tetragonal IrAu2 in I4/mmm, No. 139 | r²SCAN | DOS near E_F (about ±0.2 eV) 0.700 states/eV per atom | ⟨v_F⟩ 4.923 10⁵ m/s | spin polarisation of the electronic states near the Fermi level -33.17 % | maximum atom-resolved spin moment 0.800 μB | direction-averaged Drude plasma frequency 6.230 eV | unscreened plasma energy in the basal plane 6.703 eV
tetragonal LiCa2NTe in P4/mmm, No. 123 | revTPSS | atomic volume 20.4 A^3/atom
tetragonal LaHfNi in P4/nmm, No. 129 | HSE | atomic volume 23.0 A^3/atom
ScTiB4 in P6/mmm | r2SCAN+SOC | DOS near E_F (about ±0.2 eV) 0.245 states/eV per atom